First-principles data

At the LDA level, a (0001)-oriented surface of MnCo3 [R-3m] (slab thickness = 3.9 Å) shows a density of states N(E) averaged over approximately EF ± 0.2 eV of 1.446 states/eV per atom, a spin polarization around the Fermi energy of -25.48 % and a highest spin magnetic moment among all atomic sites of 3.259 μB.
At the r²SCAN level, a (1 1 0)-oriented surface of CoPtNi3Al3 [P4mm] (slab thickness = 8.0 Å) shows a density of states N(E) averaged over approximately EF ± 0.2 eV of 0.644 states/eV per atom.